Relaxed structures from a DFT study of a Si vacancy near the interface of pseudomorphic Si on Si0.75Ge0.25(001)

They can include metastable forms and reference structures, such as a clean host or a free molecule. Learned potentials proposed many of the starting structures, and made any amorphous part.

A periodic cell (Ge30Si209, charge -3, net moment 1 μB), relaxed in r2SCAN:
239
Lattice="12.287 0 0 0 12.287 0 0 0 32.6992" pbc="T T T"
Si 7.989 0.604 0.699
Si 11.67 1.871 0.703
Si 3.066 3.06 0.721
Si 6.741 4.326 0.7
Ge 10.439 5.526 0.723
Si 1.846 6.747 0.719
Si 5.521 7.999 0.718
Ge 9.206 9.22 0.725
Ge 0.634 10.405 0.702
Si 4.308 11.673 0.727
Ge 0.011 0.026 2.096
Si 3.691 1.226 2.088
Ge 7.376 2.465 2.089
Si 11.07 3.667 2.109
Si 2.428 4.895 2.066
Si 6.162 6.164 2.06
Si 9.838 7.376 2.125
Si 1.242 8.558 2.115
Si 4.902 9.829 2.095
Si 8.551 11.08 2.096
Ge 4.287 5.547 3.438
Si 7.983 6.772 3.438
Si 1.879 0.615 3.471
Si 5.518 1.813 3.463
Si 9.248 3.06 3.475
Si 0.607 4.315 3.458
Si 11.686 7.965 3.475
Si 3.068 9.22 3.469
Si 6.734 10.447 3.466
Ge 10.402 11.674 3.503
Si 6.142 0.001 4.837
Ge 8.61 4.923 4.849
Si 3.646 7.385 4.838
Si 7.365 8.592 4.79
Si 11.073 9.793 4.825
Si 2.488 11.074 4.822
Si 9.809 1.259 4.888
Ge 1.217 2.459 4.867
Ge 4.913 3.659 4.873
Si 0.003 6.132 4.851
Si 7.96 0.649 6.212
Si 10.478 5.515 6.244
Si 1.839 6.74 6.214
Ge 5.531 7.954 6.198
Ge 9.223 9.156 6.2
Ge 0.624 10.454 6.213
Si 4.3 11.72 6.197
Si 11.635 1.849 6.265
Si 3.056 3.078 6.275
Si 6.767 4.294 6.254
Si 12.284 0.025 7.617
Si 3.69 1.239 7.605
Si 7.367 2.465 7.605
Si 11.052 3.69 7.635
Si 2.453 4.921 7.612
Si 6.133 6.106 7.614
Si 9.819 7.307 7.617
Si 1.222 8.569 7.571
Ge 4.921 9.869 7.59
Ge 8.615 11.076 7.594
Si 1.844 0.631 8.958
Si 5.523 1.889 8.964
Si 9.193 3.075 8.987
Si 0.62 4.304 8.986
Si 4.3 5.493 8.977
Si 7.975 6.707 8.959
Ge 11.681 7.963 8.997
Ge 3.035 9.2 8.99
Si 6.772 10.448 8.975
Si 10.472 11.68 8.993
Ge 6.169 0.03 10.33
Si 9.816 1.225 10.325
Si 1.272 2.47 10.324
Ge 7.367 8.577 10.349
Si 2.401 11.079 10.325
Si 4.903 3.686 10.379
Si 8.522 4.895 10.362
Si 0.073 6.118 10.4
Ge 3.697 7.317 10.413
Si 11.062 9.845 10.369
Si 8.013 0.652 11.734
Ge 11.694 1.812 11.688
Si 3.05 3.107 11.739
Ge 10.416 5.556 11.686
Si 9.223 9.242 11.72
Si 0.627 10.411 11.719
Ge 4.258 11.681 11.704
Si 6.682 4.381 11.795
Si 1.897 6.631 11.85
Si 5.565 7.904 11.791
Si 3.643 1.248 13.061
Si 7.35 2.495 13.058
Ge 11.055 3.688 13.118
Si 9.787 7.405 13.08
Si 1.293 8.572 13.061
Ge 4.923 9.799 13.099
Si 8.603 11.079 13.076
Si 0.016 12.236 13.086
Si 2.685 4.863 13.284
Si 5.96 6.14 13.293
Si 1.847 0.577 14.43
Si 9.153 3.109 14.444
Si 0.695 4.289 14.393
Si 7.945 6.774 14.415
Ge 11.681 8.009 14.417
Si 10.45 11.662 14.427
Ge 5.485 1.895 14.457
Si 3.087 9.145 14.491
Si 6.788 10.459 14.46
Si 4.754 3.905 15.587
Si 3.85 7.211 15.616
Ge 9.797 1.237 15.8
Ge 1.229 2.443 15.813
Si 8.562 4.951 15.793
Ge 0.052 6.108 15.809
Si 7.39 8.607 15.803
Si 11.059 9.857 15.814
Si 2.467 11.03 15.781
Si 6.128 12.283 15.801
Si 6.642 4.332 17.043
Si 3.135 3.099 17.118
Si 10.424 5.518 17.149
Si 1.991 6.758 17.077
Si 5.51 7.997 17.106
Si 0.629 10.447 17.15
Si 4.292 11.667 17.147
Si 7.936 0.613 17.177
Si 11.658 1.84 17.189
Si 9.221 9.226 17.155
Si 3.69 1.244 18.48
Si 7.325 2.509 18.452
Si 11.044 3.692 18.517
Si 2.475 4.918 18.48
Si 6.137 6.159 18.464
Si 9.837 7.372 18.499
Si 1.27 8.573 18.456
Si 4.921 9.824 18.489
Si 8.592 11.062 18.515
Si 0.001 12.28 18.515
Si 1.852 0.624 19.847
Si 5.526 1.853 19.842
Si 9.182 3.078 19.835
Si 0.624 4.314 19.838
Si 4.309 5.537 19.841
Si 7.978 6.759 19.835
Si 11.7 7.984 19.827
Si 3.078 9.218 19.842
Si 6.751 10.445 19.859
Si 10.441 11.672 19.861
Si 6.147 0.012 21.201
Si 9.818 1.238 21.198
Si 1.23 2.468 21.197
Si 4.915 3.695 21.2
Si 8.594 4.921 21.199
Si 0.005 6.148 21.2
Si 3.689 7.375 21.2
Si 7.371 8.597 21.202
Si 11.066 9.82 21.196
Si 2.461 11.062 21.198
Si 11.669 1.852 22.548
Si 10.444 5.532 22.549
Si 7.986 0.618 22.561
Si 3.072 3.08 22.554
Si 6.757 4.303 22.558
Si 1.846 6.763 22.556
Si 5.529 7.988 22.558
Si 9.219 9.211 22.553
Si 0.617 10.447 22.553
Si 4.302 11.68 22.553
Si 12.285 0.006 23.905
Si 3.685 1.234 23.909
Si 7.373 2.461 23.914
Si 11.058 3.691 23.91
Si 2.457 4.92 23.912
Si 6.143 6.145 23.914
Si 9.831 7.371 23.912
Si 1.229 8.605 23.912
Si 4.917 9.835 23.909
Si 8.604 11.058 23.909
Si 1.841 0.62 25.263
Si 5.528 1.845 25.266
Si 9.217 3.074 25.268
Si 0.614 4.305 25.267
Si 4.3 5.531 25.268
Si 7.988 6.758 25.268
Si 11.673 7.988 25.268
Si 3.073 9.221 25.265
Si 6.76 10.445 25.266
Si 10.445 11.676 25.266
Si 6.142 0.001 26.621
Si 9.83 1.231 26.624
Si 1.228 2.462 26.622
Si 4.914 3.687 26.622
Si 8.6 4.913 26.625
Si 12.286 6.146 26.625
Si 3.686 7.376 26.619
Si 7.374 8.601 26.622
Si 11.059 9.833 26.622
Si 2.457 11.064 26.619
Si 7.984 0.616 27.977
Si 11.674 1.848 27.98
Si 3.073 3.075 27.978
Si 6.755 4.298 27.98
Si 10.442 5.527 27.979
Si 1.844 6.763 27.977
Si 5.53 7.986 27.973
Si 9.216 9.219 27.979
Si 0.617 10.448 27.975
Si 4.299 11.676 27.979
Si 0.004 0.003 29.333
Si 3.686 1.233 29.337
Si 7.366 2.454 29.337
Si 11.058 3.688 29.342
Si 2.459 4.92 29.332
Si 6.136 6.141 29.332
Si 9.824 7.37 29.331
Si 1.232 8.606 29.333
Si 4.916 9.828 29.327
Si 8.6 11.062 29.336
Si 1.846 0.616 30.693
Si 5.525 1.844 30.701
Si 9.209 3.068 30.692
Si 0.621 4.305 30.691
Si 4.296 5.532 30.698
Si 7.976 6.76 30.683
Si 11.671 7.983 30.677
Si 3.081 9.212 30.689
Si 6.753 10.447 30.688
Si 10.448 11.682 30.686
Si 1.23 2.46 32.049
Si 8.572 4.911 32.032
Si 0.019 6.154 32.039
Si 7.342 8.595 32.036
Si 11.055 9.827 32.015
Si 2.495 11.063 32.036
Si 9.832 1.229 32.054
Si 4.901 3.687 32.058
Si 3.683 7.373 32.061
Si 6.142 12.284 32.054

A periodic cell (Ge30Si209, charge -3, net moment 1 μB), relaxed in r2SCAN:
239
Lattice="12.287 0 0 0 12.287 0 0 0 32.6992" pbc="T T T"
Si 7.989 0.603 0.699
Si 11.67 1.871 0.704
Si 3.066 3.06 0.721
Si 6.741 4.325 0.7
Ge 10.439 5.525 0.728
Si 1.846 6.747 0.72
Si 5.521 7.998 0.717
Ge 9.206 9.219 0.726
Ge 0.634 10.405 0.703
Si 4.308 11.672 0.724
Ge 0.012 0.025 2.096
Si 3.693 1.225 2.085
Ge 7.377 2.464 2.09
Si 11.069 3.664 2.114
Si 2.428 4.895 2.066
Si 6.162 6.163 2.061
Si 9.84 7.377 2.13
Si 1.241 8.558 2.115
Si 4.901 9.828 2.092
Si 8.552 11.079 2.097
Ge 4.288 5.546 3.438
Si 7.984 6.77 3.44
Si 1.883 0.613 3.468
Si 5.519 1.811 3.463
Si 9.247 3.054 3.481
Si 0.607 4.315 3.461
Si 11.688 7.968 3.48
Si 3.069 9.219 3.467
Si 6.732 10.446 3.462
Ge 10.402 11.673 3.504
Si 6.141 -0.001 4.836
Si 3.646 7.385 4.837
Si 7.361 8.593 4.786
Si 11.078 9.798 4.833
Si 2.491 11.073 4.821
Si 9.806 1.25 4.896
Ge 1.223 2.456 4.863
Ge 4.914 3.657 4.872
Ge 8.611 4.919 4.852
Si 0.004 6.133 4.854
Si 7.954 0.638 6.221
Si 10.478 5.514 6.246
Si 1.842 6.742 6.216
Ge 5.53 7.952 6.198
Ge 9.217 9.161 6.194
Ge 0.633 10.461 6.221
Si 4.301 11.718 6.197
Si 11.643 1.842 6.259
Si 3.059 3.076 6.275
Si 6.766 4.289 6.255
Si 0.008 0.033 7.63
Si 3.692 1.236 7.605
Si 7.365 2.458 7.607
Si 11.066 3.681 7.623
Si 2.457 4.921 7.61
Si 6.132 6.102 7.614
Si 9.805 7.314 7.606
Si 1.228 8.572 7.574
Ge 4.923 9.868 7.59
Ge 8.604 11.063 7.61
Si 1.856 0.654 8.981
Si 5.521 1.875 8.968
Si 9.211 3.059 8.966
Si 0.626 4.305 8.983
Si 4.301 5.49 8.979
Si 7.971 6.705 8.959
Ge 11.663 7.979 8.974
Ge 3.043 9.209 8.996
Si 6.762 10.418 9.002
Si 10.473 11.679 8.988
Ge 6.168 0.016 10.339
Si 9.832 1.222 10.321
Si 8.556 4.879 10.323
Si 2.403 11.088 10.335
Si 1.303 2.506 10.362
Si 4.914 3.681 10.377
Si 0.036 6.133 10.358
Ge 3.694 7.317 10.414
Ge 7.331 8.533 10.395
Si 11.045 9.846 10.365
Si 8.035 0.622 11.725
Ge 11.707 1.829 11.691
Si 6.749 4.318 11.738
Ge 10.415 5.556 11.675
Si 9.211 9.224 11.722
Si 0.605 10.439 11.71
Ge 4.26 11.676 11.728
Si 3.082 3.183 11.799
Si 1.828 6.701 11.785
Si 5.537 7.802 11.869
Si 7.393 2.461 13.042
Si 1.252 8.608 13.048
Si 3.663 1.277 13.081
Ge 11.07 3.704 13.116
Si 9.774 7.39 13.078
Ge 4.907 9.759 13.121
Si 8.604 11.058 13.079
Si 0.015 12.255 13.089
Si 2.625 5.048 13.271
Si 5.993 5.928 13.315
Si 1.853 0.598 14.429
Si 9.176 3.105 14.444
Si 0.694 4.339 14.404
Si 7.942 6.726 14.413
Ge 11.659 8.013 14.418
Si 10.449 11.662 14.425
Ge 5.533 1.898 14.459
Si 3.038 9.146 14.496
Si 6.782 10.439 14.46
Si 4.948 3.974 15.56
Si 3.659 7.16 15.611
Ge 9.819 1.239 15.801
Ge 1.268 2.483 15.8
Si 8.597 4.937 15.812
Ge 0.02 6.128 15.833
Si 7.355 8.567 15.786
Si 11.038 9.856 15.816
Si 2.452 11.043 15.78
Si 6.142 12.273 15.8
Si 5.444 7.931 17.042
Si 3.208 3.173 17.051
Si 6.723 4.308 17.099
Si 1.909 6.79 17.143
Si 9.192 9.206 17.146
Si 4.291 11.669 17.138
Si 7.953 0.604 17.176
Si 11.687 1.861 17.179
Si 10.425 5.519 17.174
Si 0.61 10.458 17.15
Si 3.706 1.284 18.439
Si 4.904 9.79 18.448
Si 0.004 0.009 18.511
Si 7.359 2.482 18.483
Si 11.057 3.691 18.526
Si 2.48 4.925 18.476
Si 6.134 6.153 18.461
Si 9.824 7.375 18.509
Si 1.23 8.606 18.495
Si 8.589 11.047 18.51
Si 1.869 0.644 19.823
Si 5.528 1.851 19.84
Si 0.637 4.31 19.841
Si 4.309 5.538 19.841
Si 7.966 6.765 19.839
Si 3.074 9.223 19.84
Si 6.733 10.427 19.836
Si 9.203 3.071 19.854
Si 11.675 7.994 19.851
Si 10.441 11.672 19.855
Si 9.824 1.23 21.207
Si 1.235 2.465 21.198
Si 4.916 3.694 21.198
Si 8.592 4.922 21.198
Si 0.007 6.148 21.198
Si 3.687 7.378 21.198
Si 7.364 8.602 21.204
Si 11.056 9.832 21.209
Si 2.469 11.077 21.185
Si 6.138 12.286 21.189
Si 10.444 5.533 22.547
Si 0.622 10.456 22.546
Si 7.979 0.61 22.553
Si 11.676 1.847 22.552
Si 3.075 3.079 22.555
Si 6.756 4.303 22.558
Si 1.846 6.766 22.556
Si 5.525 7.99 22.56
Si 9.21 9.219 22.559
Si 4.302 11.68 22.555
Si 0.002 0.005 23.909
Si 3.686 1.235 23.911
Si 7.371 2.456 23.909
Si 11.057 3.69 23.907
Si 2.457 4.92 23.911
Si 6.141 6.146 23.913
Si 9.83 7.373 23.909
Si 1.231 8.611 23.907
Si 4.914 9.836 23.911
Si 8.597 11.061 23.915
Si 1.844 0.621 25.267
Si 5.529 1.845 25.267
Si 9.216 3.071 25.264
Si 0.613 4.306 25.265
Si 4.3 5.532 25.268
Si 7.988 6.758 25.266
Si 11.673 7.992 25.263
Si 3.071 9.222 25.266
Si 6.755 10.446 25.27
Si 10.444 11.677 25.265
Si 6.14 0.002 26.625
Si 9.83 1.231 26.624
Si 1.228 2.464 26.622
Si 4.914 3.687 26.622
Si 8.599 4.912 26.621
Si 12.285 6.148 26.621
Si 3.684 7.377 26.619
Si 7.373 8.601 26.622
Si 11.058 9.833 26.621
Si 2.457 11.064 26.622
Si 7.984 0.616 27.978
Si 11.674 1.849 27.98
Si 3.073 3.076 27.978
Si 6.755 4.298 27.979
Si 10.441 5.527 27.975
Si 1.843 6.763 27.976
Si 5.529 7.985 27.974
Si 9.215 9.219 27.978
Si 0.615 10.448 27.976
Si 4.298 11.676 27.982
Si 0.004 0.004 29.333
Si 3.685 1.234 29.338
Si 7.367 2.455 29.338
Si 11.057 3.689 29.341
Si 2.458 4.92 29.332
Si 6.136 6.141 29.332
Si 9.823 7.369 29.329
Si 1.231 8.605 29.333
Si 4.916 9.827 29.328
Si 8.6 11.062 29.336
Si 1.844 0.616 30.694
Si 5.525 1.845 30.701
Si 9.21 3.069 30.693
Si 0.62 4.305 30.691
Si 4.296 5.531 30.698
Si 7.976 6.759 30.684
Si 11.67 7.982 30.678
Si 3.08 9.211 30.689
Si 6.754 10.446 30.688
Si 10.447 11.681 30.686
Si 1.23 2.461 32.05
Si 8.573 4.912 32.034
Si 0.018 6.153 32.041
Si 7.343 8.594 32.037
Si 11.055 9.826 32.015
Si 2.494 11.062 32.035
Si 9.832 1.23 32.054
Si 4.902 3.687 32.058
Si 3.683 7.372 32.061
Si 6.143 12.284 32.053

A periodic cell (Ge30Si209, charge -3, net moment 1 μB), relaxed in r2SCAN:
239
Lattice="12.287 0 0 0 12.287 0 0 0 32.6992" pbc="T T T"
Si 7.994 0.592 0.702
Si 11.674 1.86 0.706
Si 3.07 3.048 0.724
Si 6.744 4.314 0.703
Ge 10.442 5.513 0.729
Si 1.849 6.736 0.721
Si 5.525 7.987 0.718
Ge 9.209 9.208 0.726
Ge 0.638 10.394 0.704
Si 4.314 11.66 0.729
Ge 0.018 0.012 2.1
Si 3.698 1.211 2.091
Ge 7.381 2.449 2.094
Si 11.072 3.649 2.117
Si 2.432 4.882 2.068
Si 6.166 6.15 2.063
Si 9.843 7.362 2.13
Si 1.246 8.544 2.117
Si 4.91 9.813 2.098
Si 8.558 11.065 2.101
Ge 4.295 5.523 3.441
Si 7.99 6.748 3.443
Si 1.891 0.59 3.474
Si 5.527 1.786 3.47
Si 9.253 3.03 3.487
Si 0.614 4.292 3.462
Si 11.694 7.944 3.48
Si 3.077 9.196 3.47
Si 6.745 10.421 3.472
Ge 10.412 11.65 3.508
Si 3.654 7.36 4.84
Si 7.378 8.564 4.8
Si 11.087 9.77 4.834
Si 2.501 11.045 4.827
Si 6.152 12.257 4.846
Si 9.814 1.223 4.903
Ge 1.23 2.432 4.866
Ge 4.921 3.631 4.877
Ge 8.617 4.897 4.856
Si 0.011 6.107 4.855
Si 7.968 0.597 6.234
Si 10.488 5.484 6.248
Si 1.851 6.706 6.217
Ge 5.541 7.919 6.203
Ge 9.242 9.123 6.211
Ge 0.644 10.419 6.223
Si 4.312 11.679 6.207
Si 11.653 1.81 6.264
Si 3.069 3.041 6.28
Si 6.777 4.254 6.261
Si 3.701 1.197 7.61
Si 7.377 2.419 7.613
Si 11.073 3.652 7.625
Si 2.467 4.885 7.614
Si 6.145 6.068 7.618
Si 9.84 7.274 7.629
Si 1.242 8.527 7.581
Ge 4.934 9.825 7.605
Ge 8.619 11.018 7.63
Si 0.015 12.275 7.623
Si 1.861 0.588 8.971
Si 5.535 1.826 8.973
Si 9.224 3.02 8.972
Si 0.635 4.263 8.984
Si 4.316 5.443 8.982
Si 7.989 6.669 8.957
Ge 11.708 7.921 9.017
Ge 3.052 9.153 9.008
Si 6.772 10.37 9.022
Si 10.495 11.635 8.999
Si 9.837 1.177 10.326
Si 1.283 2.434 10.328
Si 8.572 4.849 10.32
Si 2.415 11.031 10.341
Si 4.924 3.631 10.377
Si 0.097 6.064 10.416
Ge 3.715 7.257 10.432
Ge 7.358 8.482 10.414
Si 11.077 9.804 10.382
Ge 6.177 12.255 10.355
Si 8.039 0.6 11.734
Ge 11.708 1.777 11.696
Si 3.076 3.026 11.741
Si 6.773 4.261 11.73
Ge 10.428 5.525 11.681
Si 9.234 9.206 11.729
Si 0.641 10.373 11.739
Ge 4.266 11.609 11.734
Si 1.921 6.588 11.876
Si 5.549 7.765 11.886
Si 3.699 1.198 13.09
Si 7.36 2.418 13.061
Ge 11.047 3.661 13.113
Si 9.809 7.379 13.075
Si 1.303 8.526 13.086
Ge 4.937 9.714 13.139
Si 8.613 11.041 13.082
Si 0.033 12.207 13.101
Si 2.658 4.765 13.303
Si 6.085 5.893 13.319
Si 1.876 0.535 14.432
Si 9.145 3.103 14.443
Si 0.659 4.248 14.417
Si 7.988 6.759 14.431
Ge 11.682 7.988 14.435
Si 10.451 11.653 14.431
Ge 5.432 2.121 14.487
Si 3.108 9.026 14.527
Si 6.778 10.489 14.472
Si 4.571 4.754 15.141
Si 6.097 0.098 15.74
Ge 9.794 1.24 15.798
Ge 1.246 2.416 15.825
Si 8.588 4.955 15.818
Ge 0.051 6.096 15.834
Si 3.785 7.109 15.846
Si 7.367 8.613 15.797
Si 11.052 9.85 15.82
Si 2.484 10.97 15.792
Si 3.18 3.326 16.931
Si 6.558 4.469 16.923
Si 7.9 0.656 17.148
Si 4.293 11.734 17.117
Si 11.649 1.857 17.186
Si 10.428 5.531 17.17
Si 1.892 6.793 17.213
Si 5.516 8.032 17.165
Si 9.199 9.239 17.154
Si 0.614 10.468 17.156
Si 3.699 1.397 18.347
Si 7.26 2.598 18.357
Si 12.282 0.024 18.511
Si 11.037 3.705 18.524
Si 2.441 4.925 18.515
Si 6.158 6.192 18.494
Si 9.825 7.395 18.508
Si 1.222 8.637 18.516
Si 4.908 9.896 18.486
Si 8.571 11.101 18.492
Si 1.877 0.709 19.774
Si 5.507 1.909 19.788
Si 9.13 3.119 19.787
Si 4.299 5.57 19.838
Si 3.073 9.268 19.847
Si 10.424 11.704 19.846
Si 0.599 4.33 19.867
Si 7.979 6.795 19.864
Si 11.664 8.018 19.86
Si 6.744 10.482 19.855
Si 6.128 0.064 21.168
Si 9.784 1.278 21.165
Si 1.22 2.486 21.197
Si 4.905 3.725 21.189
Si 8.587 4.942 21.199
Si 12.275 6.174 21.213
Si 3.682 7.41 21.195
Si 7.364 8.639 21.21
Si 11.041 9.865 21.205
Si 2.464 11.137 21.161
Si 7.967 0.65 22.543
Si 11.645 1.875 22.528
Si 3.065 3.106 22.548
Si 0.615 10.499 22.527
Si 4.297 11.722 22.537
Si 6.745 4.327 22.554
Si 10.431 5.553 22.558
Si 1.839 6.795 22.553
Si 5.52 8.019 22.558
Si 9.204 9.249 22.566
Si 12.266 0.036 23.895
Si 3.678 1.263 23.906
Si 7.363 2.486 23.91
Si 11.051 3.709 23.907
Si 2.451 4.946 23.906
Si 6.135 6.17 23.91
Si 9.817 7.397 23.912
Si 1.223 8.646 23.893
Si 4.906 9.87 23.898
Si 8.586 11.096 23.908
Si 1.829 0.644 25.254
Si 5.522 1.865 25.265
Si 9.21 3.091 25.265
Si 0.61 4.324 25.262
Si 4.294 5.552 25.265
Si 7.978 6.778 25.268
Si 11.669 8.016 25.255
Si 3.065 9.248 25.256
Si 6.747 10.47 25.263
Si 10.434 11.699 25.263
Si 6.134 0.02 26.622
Si 9.824 1.25 26.625
Si 1.223 2.481 26.62
Si 4.909 3.706 26.62
Si 8.594 4.93 26.621
Si 12.282 6.168 26.615
Si 3.678 7.398 26.612
Si 7.365 8.622 26.618
Si 11.05 9.851 26.616
Si 2.446 11.086 26.613
Si 7.979 0.626 27.977
Si 11.671 1.86 27.98
Si 3.07 3.086 27.977
Si 6.752 4.309 27.979
Si 10.44 5.54 27.973
Si 1.841 6.775 27.972
Si 5.523 7.998 27.971
Si 9.21 9.23 27.976
Si 0.61 10.459 27.972
Si 4.29 11.688 27.977
Si 0.001 0.012 29.332
Si 3.683 1.242 29.338
Si 7.364 2.463 29.338
Si 11.056 3.699 29.34
Si 2.456 4.93 29.33
Si 6.132 6.15 29.33
Si 9.82 7.378 29.328
Si 1.227 8.615 29.331
Si 4.911 9.837 29.326
Si 8.597 11.07 29.336
Si 1.845 0.616 30.695
Si 5.525 1.845 30.703
Si 9.21 3.07 30.692
Si 0.621 4.306 30.691
Si 4.296 5.532 30.697
Si 7.975 6.759 30.683
Si 11.67 7.983 30.677
Si 3.079 9.212 30.688
Si 6.752 10.447 30.687
Si 10.447 11.682 30.686
Si 8.573 4.909 32.034
Si 0.019 6.151 32.041
Si 7.343 8.592 32.036
Si 11.056 9.824 32.016
Si 2.497 11.06 32.038
Si 9.834 1.227 32.055
Si 1.231 2.459 32.051
Si 4.902 3.685 32.06
Si 3.683 7.371 32.062
Si 6.144 12.281 32.055

A periodic cell (Ge30Si209, charge -2), relaxed in r2SCAN:
239
Lattice="12.287 0 0 0 12.287 0 0 0 32.6992" pbc="T T T"
Si 7.985 0.615 0.699
Si 11.668 1.883 0.704
Si 3.062 3.073 0.721
Si 6.739 4.338 0.7
Ge 10.438 5.54 0.727
Si 1.843 6.76 0.722
Si 5.516 8.012 0.719
Ge 9.202 9.232 0.727
Ge 0.629 10.419 0.705
Si 4.303 11.685 0.727
Ge 0.006 0.042 2.099
Si 3.685 1.243 2.088
Ge 7.373 2.479 2.089
Si 11.068 3.682 2.112
Si 2.426 4.911 2.068
Si 6.159 6.179 2.061
Si 9.838 7.394 2.13
Si 1.238 8.576 2.118
Si 4.896 9.845 2.096
Si 8.546 11.095 2.097
Ge 4.282 5.571 3.442
Si 7.978 6.795 3.439
Si 1.871 0.641 3.475
Si 5.511 1.836 3.462
Si 9.242 3.081 3.477
Si 0.604 4.337 3.462
Si 11.683 7.994 3.484
Si 3.061 9.247 3.474
Si 6.723 10.473 3.466
Ge 10.393 11.698 3.505
Si 6.132 0.032 4.84
Ge 8.604 4.947 4.85
Si 3.64 7.413 4.84
Si 7.354 8.62 4.786
Si 11.071 9.829 4.836
Si 2.481 11.107 4.831
Si 9.798 1.283 4.893
Ge 1.208 2.486 4.875
Ge 4.907 3.684 4.873
Si 0.001 6.159 4.855
Si 7.944 0.688 6.218
Si 10.471 5.543 6.242
Si 1.833 6.779 6.22
Ge 5.521 7.99 6.2
Ge 9.207 9.195 6.193
Ge 0.619 10.507 6.231
Si 4.29 11.762 6.206
Si 11.62 1.879 6.272
Si 3.05 3.112 6.278
Si 6.758 4.325 6.255
Si 3.683 1.285 7.622
Si 7.349 2.505 7.62
Si 11.031 3.719 7.641
Si 2.444 4.957 7.613
Si 6.122 6.14 7.614
Si 9.801 7.344 7.597
Si 1.216 8.616 7.575
Ge 4.915 9.911 7.59
Ge 8.605 11.117 7.59
Si 12.283 0.084 7.651
Si 7.967 6.744 8.95
Si 1.848 0.711 9.003
Si 5.508 1.939 8.991
Si 9.169 3.117 9.007
Si 0.605 4.337 8.976
Si 4.287 5.539 8.981
Ge 11.648 8.021 8.97
Ge 3.029 9.264 8.995
Si 6.766 10.495 8.975
Si 10.451 11.728 8.998
Ge 6.16 0.073 10.342
Si 9.8 1.266 10.342
Si 0.009 6.161 10.336
Ge 7.374 8.62 10.329
Si 2.399 11.143 10.348
Si 1.282 2.566 10.39
Si 4.886 3.748 10.409
Si 8.493 4.946 10.379
Ge 3.683 7.373 10.404
Si 11.044 9.891 10.365
Ge 11.688 1.845 11.699
Ge 10.402 5.585 11.679
Si 9.216 9.275 11.724
Si 0.604 10.466 11.711
Ge 4.254 11.758 11.735
Si 7.995 0.694 11.758
Si 3.06 3.255 11.844
Si 6.654 4.441 11.83
Si 1.792 6.745 11.751
Si 5.567 7.986 11.759
Si 1.27 8.632 13.038
Si 3.63 1.335 13.106
Si 7.332 2.55 13.085
Ge 11.033 3.711 13.113
Si 9.796 7.43 13.074
Ge 4.896 9.839 13.106
Si 8.589 11.106 13.088
Si 0.009 12.268 13.094
Si 2.536 5.137 13.307
Si 5.958 6.263 13.31
Si 1.871 0.514 14.441
Si 0.647 4.295 14.418
Si 7.971 6.806 14.422
Ge 11.692 8 14.416
Si 3.145 8.898 14.448
Si 10.449 11.665 14.432
Ge 5.457 2.03 14.505
Si 9.152 3.125 14.461
Si 6.768 10.491 14.468
Si 3.987 6.458 15.153
Si 2.514 10.878 15.729
Si 6.111 0.054 15.808
Ge 9.805 1.239 15.805
Ge 1.265 2.417 15.807
Si 8.558 4.959 15.812
Ge 0.021 6.093 15.848
Si 7.381 8.617 15.813
Si 11.066 9.844 15.81
Si 4.809 4.022 15.853
Si 5.467 7.774 16.928
Si 2.077 6.626 16.962
Si 0.664 10.39 17.123
Si 4.296 11.589 17.121
Si 7.95 0.588 17.183
Si 11.683 1.821 17.185
Si 3.131 3.051 17.193
Si 6.739 4.293 17.178
Si 10.409 5.499 17.173
Si 9.231 9.204 17.152
Si 1.33 8.476 18.372
Si 4.917 9.668 18.365
Si 3.698 1.159 18.485
Si 7.372 2.443 18.512
Si 11.054 3.664 18.525
Si 2.454 4.88 18.512
Si 6.172 6.146 18.5
Si 9.841 7.355 18.51
Si 8.6 11.026 18.509
Si 0.025 12.235 18.491
Si 1.856 0.577 19.85
Si 5.53 1.798 19.849
Si 4.317 5.501 19.84
Si 11.746 7.938 19.785
Si 3.095 9.159 19.793
Si 6.729 10.357 19.791
Si 10.459 11.635 19.845
Si 9.216 3.037 19.87
Si 0.619 4.277 19.867
Si 8 6.742 19.868
Si 9.844 1.189 21.207
Si 1.234 2.424 21.203
Si 4.92 3.655 21.196
Si 8.61 4.891 21.213
Si 0.009 6.122 21.205
Si 3.698 7.342 21.191
Si 7.38 8.577 21.208
Si 11.098 9.778 21.166
Si 2.476 11.003 21.171
Si 6.144 12.219 21.168
Si 7.987 0.563 22.536
Si 9.242 9.188 22.537
Si 0.633 10.411 22.54
Si 4.306 11.635 22.54
Si 11.682 1.813 22.562
Si 3.078 3.047 22.554
Si 6.762 4.269 22.555
Si 10.454 5.51 22.561
Si 1.855 6.738 22.553
Si 5.533 7.961 22.555
Si 3.693 1.199 23.898
Si 7.378 2.418 23.896
Si 11.068 3.664 23.912
Si 2.463 4.893 23.909
Si 6.147 6.117 23.91
Si 9.835 7.352 23.911
Si 1.236 8.578 23.91
Si 4.921 9.805 23.909
Si 8.62 11.028 23.903
Si 0.013 12.255 23.906
Si 1.851 0.596 25.262
Si 5.534 1.819 25.256
Si 9.217 3.047 25.257
Si 0.62 4.285 25.268
Si 4.303 5.511 25.265
Si 7.989 6.739 25.264
Si 11.676 7.972 25.267
Si 3.077 9.201 25.265
Si 6.769 10.422 25.259
Si 10.454 11.654 25.265
Si 9.837 1.214 26.622
Si 1.236 2.443 26.62
Si 4.919 3.666 26.614
Si 8.601 4.893 26.616
Si 0.002 6.13 26.623
Si 3.688 7.358 26.618
Si 7.377 8.584 26.62
Si 11.063 9.815 26.624
Si 2.464 11.046 26.622
Si 6.15 12.268 26.616
Si 7.987 0.606 27.975
Si 11.678 1.839 27.979
Si 3.078 3.064 27.976
Si 6.756 4.287 27.975
Si 10.441 5.515 27.975
Si 1.845 6.753 27.976
Si 5.53 7.976 27.972
Si 9.216 9.208 27.979
Si 0.619 10.438 27.977
Si 4.304 11.665 27.977
Si 3.69 1.226 29.336
Si 7.37 2.448 29.335
Si 11.06 3.682 29.34
Si 2.461 4.912 29.33
Si 6.137 6.134 29.329
Si 9.824 7.362 29.329
Si 1.233 8.599 29.333
Si 4.919 9.82 29.327
Si 8.601 11.056 29.335
Si 0.006 12.284 29.332
Si 1.845 0.617 30.692
Si 5.526 1.845 30.7
Si 9.209 3.07 30.692
Si 0.621 4.307 30.69
Si 4.295 5.532 30.697
Si 7.974 6.759 30.683
Si 11.669 7.984 30.677
Si 3.08 9.213 30.689
Si 6.752 10.447 30.688
Si 10.447 11.682 30.685
Si 1.23 2.465 32.049
Si 8.574 4.917 32.034
Si 0.019 6.16 32.041
Si 7.341 8.599 32.038
Si 11.053 9.83 32.017
Si 2.493 11.067 32.036
Si 6.141 0.001 32.054
Si 9.831 1.234 32.055
Si 4.902 3.692 32.058
Si 3.683 7.377 32.062
